Calculated properties

ZrMoSi (Pnma), ε_biax = +1.5% in the (001) plane, all other strains zero by vdW-DF3-opt1 => density of states within about 0.4 eV of the Fermi level 0.499 states/eV per atom